{"formula": "MgTe4Zn3", "sg": "No. 115", "xc": "MS-B86bl", "formation energy [eV per atom]": -0.55}
{"formula": "Sc4Hf2AlInC2", "sg": "I4/mmm", "xc": "HISS+SOC", "volume [Å³ per atom]": 18.0}
{"formula": "Cu3PSe4", "sg": "I-42m", "xc": "LDA+U", "remark": "doubtful", "mean electronic relative permittivity": 11.09, "long-wavelength refractive index (mean over directions)": 3.330}
{"formula": "AsNb3", "sg": "No. 223", "xc": "optPBE-vdW", "formation energy [eV per atom]": -0.33}
{"formula": "Al2AuYZn", "sg": "No. 107", "xc": "r2SCAN", "resistivity from phonons at 300 K (in the basal plane) [μΩ cm]": 12.45, "resistivity from phonons at 300 K (along c) [μΩ cm]": 15.90, "electron-phonon coupling constant λ": 0.349, "electrons' mean free path at 300 K [nm]": 10.39}
{"formula": "pyrochlore lutetium titanate", "case": "external pressure of 4.5 GPa", "xc": "MACE-MPA-0 (machine-learned potential)", "volume [Å³ per atom]": 11.2}
{"formula": "CrV4", "sg": "No. 166", "xc": "HSE06", "volume [Å³ per atom]": 12.6}
{"formula": "GaAlNP", "sg": "P3m1", "case": "+3% uniaxial strain along [0001]", "xc": "PBEsol", "volume [Å³ per atom]": 15.7}
{"formula": "Na7TaO6", "sg": "R3", "xc": "r2SCAN", "lattice constant a [Å]": 6.393, "lattice constant c [Å]": 15.33, "density [g/cm³]": 4.020, "mean distance to the nearest neighbour [Å]": 2.148}
{"formula": "GeNbSi3Ti", "sg": "No. 5", "xc": "r²SCAN-L", "remark": "doubtful: it includes the strain energy of another functional's geometry", "formation energy [eV per atom]": -0.38}
{"formula": "marcasite-type FeSe2", "sg": "Pnnm", "case": "+3% biaxial strain in the (010) plane", "xc": "HSE06", "calculated smallest direct gap [eV]": 2.074}
{"formula": "AlTe (aluminum monotelluride)", "sg": "No. 160", "xc": "rev-vdW-DF2", "volume [Å³ per atom]": 31.3}
{"formula": "TeTi2", "sg": "No. 139", "xc": "TM", "formation energy [eV per atom]": -0.53}
{"formula": "KMg4SbBi2", "sg": "P4/mmm", "case": "+2.4% uniaxial strain along [001], other dimensions held", "xc": "PBEsol+D3(BJ)", "calculated band gap [eV]": 0.53}
{"formula": "BiGe2SbSe5", "sg": "No. 8", "xc": "SCAN", "remark": "doubtful: the gap is so narrow that the bands may be crossed or inverted", "calculated band gap [eV]": 0.11}
{"formula": "Au2C", "sg": "No. 194", "xc": "MS-B86bl", "volume [Å³ per atom]": 14.3}